Calculated properties

Task: estimate the transition-state theory on r²SCAN+rVV10 (no better than guessing on published processes) result for the initial uptake of bis(cyclopentadienyl)dimethylhafnium after the inhibitor (dimethylamino)trimethylsilane (100 Pa; a full layer wherever it stays) on Cu(111) (clean) vs. a-SiO2 (4.1 OH nm⁻²) (precursor gas at 10 Pa) (remark: this method missed its lab check on sticking probabilities; first steps on ideal surfaces, not a film's selectivity; one patch of a glass that a learned potential made; the limits are for a further step that takes 1 s or no time; the slab has a lower form; this approach missed its lab check on selectivity; uptake on Cu(111) may be too high; uptake on SiO2 is rough).
Answer: lower limit of log10 of the uptake rate on Cu(111) over that on SiO2 (150 °C) 22.0, lower limit of log10 of the uptake rate on Cu(111) over that on SiO2 (250 °C) 16.4, upper limit of log10 of the uptake rate on Cu(111) over that on SiO2 (150 °C) 26.7 and upper limit of log10 of the uptake rate on Cu(111) over that on SiO2 (250 °C) 21.6